Calculated properties

crystal	space group	method	result
BaAuGa11	C2/m	r2SCAN meta-GGA	interband ε2 (0.5 eV) 144; interband ε2 (0.75 eV) 122; interband ε2 (1 eV) 89; interband ε2 (1.25 eV) 71; interband ε2 (1.5 eV) 59; interband ε2 (2 eV) 32
Tl2CdVF6	Fm-3m	r²SCAN+U	site moments (V) 2.27 μB
Hf$_2$CS	R3m	r2SCAN meta-GGA	resistivity times mean free path along worst axis 119 ×10⁻¹⁶ Ω m²
CeOS	P4/nmm	r2SCAN meta-GGA	electrons per atom (filled shells, S 3p) 4.5; band centre from the valence band top (filled shells, S 3p) -1.96 eV